| crystal | system | functional | remark | result |
|---|---|---|---|---|
| gaseous BMe2(O2CH)⁺ | doublet, cation of: (formato)dimethylborane | ωB97X-D3(BJ) | - | r(B-C) (center to ligand) 1.658 angstrom; r(B-O) (center to ligand) 1.530 angstrom; angle subtended at B by two C atoms 98 °; C-B-O bond angle (min.) 118 °; largest angle subtended at B by C and O 119 °; angle subtended at B by two O atoms 85 ° |
| (110) face of bare tungsten | ordered monolayer of the carboxylic acid C19H38O2 (R-COOH → RCOO* + ½ H2, R = octadecyl), molecular coverage 4.04 nm⁻², 2 per periodic cell | rev-vdW-DF2 | not checked against measurements | grafting energy per molecule from the vapour onto the ungrafted surface (favourable when negative) -3.58 eV; areal reaction energy ΔE/A (uncoated surface and gas as reference, ΔE < 0 favorable) -14.5 eV/nm²; WF of the uncoated surface 5.06 eV |
| gaseous MoCl5(AsH3) | name: (arsine)pentachloromolybdenum | PBE0-D3(BJ)//ωB97X-D3(BJ) | not checked against measurements | ionization energy without geometry relaxation 8.74 eV; adiabatic ionization energy (cation is a weakly bound complex of fragments) 8.08 eV; EA_v 3.50 eV; AEA 3.89 eV; vertical detachment energy of the anion 4.05 eV |
| alpha-Si3N4 | Ti-for-Si substitution, Wyckoff position 6c, coordinated by 4 N at an average distance of 1.74 Å | DD-RSH-CAM | this charge state isn't settled | Ti–N nearest-neighbour bond length for charge -2 2.00 angstrom; Δr(Ti) from the lattice site, q = -2 0.26 angstrom |
| gaseous FeCp(SiH3)(CO)2 | name: dicarbonyl(cyclopentadienyl)(silyl)iron | ωB97X-D3(BJ) | - | zero-point energy EZP 3.549 eV |
| OH-terminated α-cristobalite SiO2(101), 4.9 single SiOH/nm² | reaction Hf-O-H* + LaCp3 → Hf-O-La(C5H5)2* + CpH (next cycle's ligand exchange; following O-H* + HfCl4 → O-HfCl3* + HCl and then O-HfCl3* + H2O → O-HfCl2(OH)* + HCl and then O-HfCl2(OH)* + H2O → O-HfCl(OH)2* + HCl and then O-HfCl(OH)2* + H2O → O-Hf(OH)3* + HCl; the grafted Hf is bonded to one O and one OH of the surface), 1.63 nm² surface cell | rev-vdW-DF2//r²SCAN+rVV10 | r2SCAN+rVV10 missed its lab check on barriers | activation energy with respect to the adsorbed reactant 0.59 eV; transition state energy with respect to the isolated reactants -0.69 eV; Ea,rev (from adsorbed products) 0.54 eV; overall energy barrier including desorption (largest rise from any state to a later one) 1.01 eV |
| loss of one Cl atom from adsorbed Al(CH3)BrCl to the surface, forming Al(CH3)Br* and Cl*, on Al-terminated Al3Ta(110) | - | harmonic transition-state theory on optB88-vdW//rev-vdW-DF2 | the same calculation in rev-vdW-DF2 missed its lab check on barriers; no saddle was found on the path | log10 of the forward rate constant in s⁻¹ at 200 °C 8.5; log10 of the forward rate constant in s⁻¹ at 300 °C 9.4; log10 of the forward rate constant in s⁻¹ at 400 °C 10.1; log10 of the probability of reaction per surface impingement from the gas at 300 °C 0.0 |
| SiH4* dissociation to SiH3* + H* on (CH3)3CN/Mo(110) with 2.9 (CH3)3CN species/nm² | surface cell area 1.75 nm² | harmonic transition-state theory on rev-vdW-DF2 | this method missed its lab check on clean surfaces' barriers; it may split as it lands | log10 of the forward rate constant in s⁻¹ at 200 °C 11.4; log10 of the forward rate constant in s⁻¹ at 300 °C 11.7; log10 of the forward rate constant in s⁻¹ at 400 °C 11.9 |
| short-circuited metal-insulator-metal stack of hexagonal wurtzite AlN(0001) with LaO-terminated LaNiO3(001) on both sides | 8 cation layers thick, cubic perovskite LaNiO3 strained to match the film, single domain with abrupt interfaces | RPBE on r²SCAN+rVV10 geometries | not checked against measurements; an electrode reconstructed; a band edge is near the Fermi level in r2SCAN+rVV10, so carriers may spill into the film | electric field in the film perpendicular to the interfaces (positive in the polarisation direction) -24.2 MV/cm |
| HCl* dissociation to Cl* and H* on the Al/Ni-terminated NiAl(110) surface | - | r²SCAN+rVV10//rev-vdW-DF2 | the same calculation in rev-vdW-DF2 missed its lab check | activation energy (Ea) relative to the adsorbed reactant state 0.13 eV; transition-state energy referenced to the vapour-phase reactant -0.10 eV |
| Ti-site-substituted CaTiO3 in the perovskite structure (5 Sn per 8 f.u.) | one special quasirandom structure, stress-free, space group P1, pseudo-cubic axes ordered a ≤ b ≤ c | LDA | not checked against measurements | unit cell parameter a 3.847 angstrom; lattice parameter b 3.866 angstrom; cell parameter along the c axis 3.866 angstrom; formula-unit volume 57.48 Å3; avg. ∠M–X–M (X = anion linking MX₆ octahedra) 147.7 °; max. cell-angle deviation from 90° 1.8 ° |
| low-density amorphous InGaZnO4 (5.24 g/cm³) | O atom (bonded to 1 In and 2 Ga at 1.87 to 2.07 Å), no defects, quench #6 | HSE06 on r²SCAN geometries | such values missed their lab check; a learned potential made the glass | nuclear quadrupole coupling constant C_Q of ¹⁷O 5.10 MHz |